With r2SCAN+rVV10, we obtain for a zero-bias MIM junction of FE Hf0.5Zr0.5O2(111) (Pca2_1) with Ru(0001) on both sides (6 cation planes thick, ordered alloy, hcp Ru strained to fit the film, abrupt single-domain model, polarization counted from cubic fluorite, with 1/2 O removed and 1/2 N added for each outermost cation at its top interface, polarized away from the top interface, at the interface that the polarization points toward) (remark: not checked against measurements) a 2D density of Hf(film)···Ru(electrode) close contacts of 13.3 per nm², a shortest contact distance between film Hf and electrode Ru atoms of 2.96 Å and an average Hf(film)–Ru(electrode) contact distance of 3.28 Å.